HSE06 predicts that cubic CrBa2SbO6 [Fm-3m, no. 225] (biaxially strained by +0.75% in the (111) plane) (remark: without LO-TO splitting) has a highest zone-center phonon frequency of 751 cm-1.
PET-OMat-S (machine-learned potential) gives tetragonal intermetallic Ir3PtGa4 [P4/mmm, no. 123] a bulk modulus of 196 GPa.
v2-sregTM gives cubic Rb2TaCl6 (rubidium tantalum chloride) [Fm-3m, no. 225] a density of states within about 0.2 eV of the Fermi level of 1.091 states/eV per atom.
LDA predicts that trigonal MgCeCo2P2 (magnesium cerium cobalt phosphide) [P-3m1, no. 164] has a theoretical band gap of 0.00 eV.
PBEsol predicts that InGa4AlNP5 [Cm] (remark: doubtful: the gap is so narrow that the bands may be crossed or inverted) has a theoretical band gap of 0.12 eV.
PBEsol gives Ca2MgN2 [C2/m] (+0.5% biaxial strain in the (001) plane) (remark: without LO-TO splitting) a highest zone-center phonon frequency of 558 cm-1.
r2SCAN gives monoclinic AlAcLi2Te2SeS [Cm, no. 8] a density of 5.082 g/cm³, a mean distance to the nearest neighbour of 2.558 Å, a lattice constant a of 8.121 Å, a lattice constant b of 10.66 Å, a lattice constant c of 6.271 Å and a β of the conventional cell of 130.2 °.
HSE06 predicts that full-Heusler SnPd2Lu (+2.25% shear deformation between [001] and [110]) has a theoretical band gap of 0.00 eV. In experiments on unstrained SnPd2Lu (BiF3 type, Fm-3m), the band gap is 0 eV (a metal, no gap).
vdW-DF-cx gives BaSrPt2Ge6 [Amm2] a density of states within about 0.4 eV of the Fermi level of 0.333 states/eV per atom.
r2SCAN predicts that cubic Li2CuP (lithium copper phosphide) [F-43m, no. 216] (constrained to the Li2CuAs lattice) has a mean distance to the nearest neighbour of 2.568 Å and a mean distance from the P site to its 8 nearest neighbours of 2.568 Å.
r2SCAN gives TiAlNb2O8 [C222] a density of 4.543 g/cm³, a mean distance to the nearest neighbour of 1.947 Å, a lattice constant a of 5.435 Å, a lattice constant b of 9.622 Å, a lattice constant c of 5.434 Å and a mean distance from Ti to its 6 nearest neighbours of 1.975 Å.
HSE06 predicts that FePbF6 [R-3] (on the lattice of FeSnF6) has a net magnetic moment of 0.50 μB/atom.
vdW-DF-cx gives Ca2AuCu [Fm-3m] a theoretical band gap of 0.00 eV.
r2SCAN predicts that hexagonal La2Pd2SnAs (lanthanum palladium tin arsenide) [P-6m2, no. 187] has a resistivity times mean free path, ρλ (along c) of 36.50 10⁻¹⁶ Ω m².
r2SCAN-L predicts that monoclinic Cs3RbPb4Br12 (cesium rubidium lead bromide) [Pm, no. 6] has a hole mass (harmonic mean over directions) of 1.700 m_e.
HSE06 gives monoclinic GaAl2InBAs5 [Cm, no. 8] (biaxially strained by +3% in the (001) plane) (remark: without LO-TO splitting) a highest zone-center phonon frequency of 591 cm-1.